Calculated properties

We ran HSE06 ΔSCF on r2SCAN geometries on an O atom (neighbours Zn at 1.89 Å (which has 4 O), Zn at 1.97 Å (5 O), In at 2.09 Å (6 O)) in melt-quenched amorphous InGaZnO4 (quench rate 270 K/ps) (quenched structure 2, no defects) (remark: not checked against measurements; a learned potential made the glass) and found that its core-electron binding energy shift ΔCEBE of O 1s from the O mean in the defect-free film is -0.73 eV.
We ran HSE06 ΔSCF on r2SCAN+rVV10 geometries on an O atom (in CH2O; bonded to C, and to Si of the surface) of reacted HCHO (turned into CH3O2 (with OH from the slab, on Si)) on α-cristobalite SiO2(101) surface with 4.9 single silanol groups per nm² (adsorbed at an areal density of 0.61/nm²) (remark: not checked against measurements; other products may be lower) and found that its E_B(O 1s) − E_B(O 1s, O bonded to C in HCHO gas) is -1.33 eV.